compound; system; functional; DOS within ~0.2 eV of EF [states/eV per atom]; enthalpy relative to the P63/mmc phase [meV atom⁻¹]
hcp Mn; 10 GPa, hcp starting geometry; DFT-PBEsol; 1.269; -15.01